DFT results

Crystal; System; Functional; Remark; Adsorption Gibbs free energy ΔG_ads(T, p) at T = 200 °C and p = 10 Pa, harmonic approximation [eV]; Adsorption Gibbs free energy ΔG_ads(T, p) at T = 300 °C and p = 10 Pa, harmonic approximation [eV]; Adsorption Gibbs free energy ΔG_ads(T, p) at T = 400 °C and p = 10 Pa, harmonic approximation [eV]
AlH₂(Me-amd)* on Ir(111); Me-amd: N,N'-dimethylacetamidinate; optB88-vdW//rev-vdW-DF2; "the same calculation in rev-vdW-DF2 missed its lab check on binding energies; a bond is so stretched that an adsorbate may be little more than its pieces"; -2.67; -2.40; -2.13
AlH(CH₃)₂ adsorbed on the Al/Ni-terminated NiAl(110) surface; -; r2SCAN+rVV10//rev-vdW-DF2; the same calculation in rev-vdW-DF2 missed its lab check on binding energies; -0.80; -0.55; -0.29
adsorbed MoF₅ on the Mo–Si-terminated t-MoSi₂(110) surface (t = tetragonal); -; optB88-vdW//rev-vdW-DF2; the same calculation in rev-vdW-DF2 missed its lab check on binding energies; -2.09; -1.79; -1.50
tmeda adsorbed on Si-terminated CoSi2(111); tmeda: tetramethylethylenediamine; r2SCAN+rVV10//rev-vdW-DF2; the same calculation in rev-vdW-DF2 missed its lab check on binding energies; -0.32; -0.02; 0.28
atomic I adsorbed on Si-terminated ZrSi2(021) (axes c < a < b); -; optB88-vdW//rev-vdW-DF2; the same calculation in rev-vdW-DF2 missed its lab check on binding energies; -1.98; -1.77; -1.57
HN(CH₃)₂ on Ni(111); -; rev-vdW-DF2; this method missed its lab check on binding energies; 0.11; 0.37; 0.62
CH3CH(CH3)CH3 adsorbed on Ru(0001); -; rev-vdW-DF2; this method missed its lab check on binding energies; 0.55; 0.77; 0.99
cyclo[C(CH₃)(SiCl₃)CHCHCHCH] ring adsorbed on Si-terminated PtSi(011) (b < a < c setting); -; r2SCAN+rVV10//rev-vdW-DF2; the same calculation in rev-vdW-DF2 missed its lab check on binding energies; -0.69; -0.38; -0.07
Al(N(CH3)2)I2 adsorbed on Al-terminated θ-CuAl2(001); -; RPBE//rev-vdW-DF2; the same calculation in rev-vdW-DF2 missed its lab check on binding energies; 0.34; 0.64; 0.94
Ru(CO)5 adsorbed on Al-terminated RuAl(100); -; optB88-vdW//rev-vdW-DF2; the same calculation in rev-vdW-DF2 missed its lab check on binding energies; -0.63; -0.31; 0.01
adsorbed H₂O on Si-terminated tetragonal WSi₂(112); -; rev-vdW-DF2; this method missed its lab check on binding energies; 0.64; 0.85; 1.06
NH₃ adsorbed on the Al/Ir-terminated IrAl(110) surface; -; optB88-vdW//rev-vdW-DF2; the same calculation in rev-vdW-DF2 missed its lab check on binding energies; 0.26; 0.48; 0.69
EtCpH adsorbed on Rh(111); EtCpH: 1-ethylcyclopentadiene; r2SCAN+rVV10//rev-vdW-DF2; "the same calculation in rev-vdW-DF2 missed its lab check on binding energies; the slab's lower magnetic state isn't used"; -1.44; -1.14; -0.85
RuH₂(PF₃)₄/RuSi(110) (CsCl-type, Ru/Si-terminated); -; optB88-vdW//rev-vdW-DF2; the same calculation in rev-vdW-DF2 missed its lab check on binding energies; 0.50; 0.80; 1.10
OCHCHCO on Co(0001); -; rev-vdW-DF2; this method missed its lab check on binding energies; -0.63; -0.33; -0.03
atomic Br adsorbed on Si/Ti-terminated C54-TiSi2(131) (axes a < b < c); -; rev-vdW-DF2; this method missed its lab check on binding energies; -2.80; -2.60; -2.40